When Ti5As3 (Pnma) is calculated with r2SCAN meta-GGA, the modulus of rigidity is 59 GPa and the Young's modulus E is 157 GPa. We ran rev-vdW-DF2 on In2Sb2Te5 (P-3m1) and found that its formation energy is -0.15 eV/atom. When orthorhombic SrRhSb (Pnma) is calculated with r2SCAN+rVV10, the V/N is 23.3 Å³/atom. When tetragonal Ti2VIn (P4/mmm) is calculated with GGA-PBEsol, the magnetization M is 0.00 Bohr magnetons per atom.